Ca2MgSi2 (No. 127) was studied in DFT (r2SCAN), where its average interband ε₂ between 800 and 2500 nm equals 13. Ru2O3F3 (No. 148) was studied in DFT (r2SCAN), where its NN Ru–O separation equals 1.82 angstrom and its NN Ru–F separation equals 2.03 angstrom. Within DFT (r2SCAN), Ca2CrPt4Ge3 (No. 115) is found to have a d ln μ/d ln V of the magnetic moment μ of 0.66 and a hydrostatic bulk modulus of 114 GPa. Ti3Co2Ag (No. 123) was studied in DFT (r2SCAN), where its volume-specific absorption cross-section σ_abs/V of a small sphere in H₂O (400–700 nm) equals 11 μm²/μm³ and its volume-specific absorption cross-section σ_abs/V of a small sphere in H₂O (700–1350 nm) equals 6.3 μm²/μm³. Mg2ZrNbN4 (No. 10) was studied in DFT (r2SCAN), where its energy width ΔE of the hyperbolic window equals 0.31 eV and its average interband ε₂ between 800 and 2500 nm equals 1.1. C4H4Mn3O10P2 (P-1) was studied in r²SCAN+U+rVV10, where its fully spin-polarised energy range at the top of the valence band equals 0.37 eV and its fully spin-polarised energy range at the bottom of the conduction band equals 0.23 eV. NdAuAl (No. 62) was studied in DFT (r2SCAN), where its elastic constant C11 equals 148 GPa, its elastic constant C12 equals 48.7 GPa, its elastic constant C13 equals 66.3 GPa, its elastic constant C22 equals 152 GPa, its elastic constant C23 equals 76.8 GPa and its elastic constant C33 equals 116 GPa. La3Ag4Au2 (No. 12) was studied in DFT (r2SCAN), where its average Bader charge of La equals 1.54 e, its average Bader charge of Ag equals -0.60 e and its average Bader charge of Au equals -1.11 e. Within DFT (r2SCAN), Sc2TiRh5Si2 (No. 127) is found to have an absolute value of the nuclear quadrupole coupling constant of titanium of 11.5 MHz, a max. NQR freq. (Ti) of 2.47 MHz, a Si-site V_zz of -1.55 ×10²¹ V/m² and a silicon electric field gradient (EFG) asymmetry parameter of 0.03. Within r²SCAN+U, Rb3LiPu2O6 (No. 12) is found to have a NN Li–O separation of 2.07 angstrom, a NN Pu–O separation of 2.23 angstrom and a NN Rb–O separation of 2.73 angstrom. Within DFT (r2SCAN), Sc8IrZn2 (No. 12) is found to have a formation energy from the elements of -0.38 eV atom⁻¹. ZrMn4P2 (No. 136) was studied in DFT (r2SCAN), where its colour parameter L* equals 77, its CIE 1976 a* coordinate equals 0.00, its colour coordinate b* equals 2 and its CIE 1976 a,b chroma equals 2.